## TaSnMo2Se8 (#187)
PBE+D3(BJ) results
volume: 21.4 Å³ per atom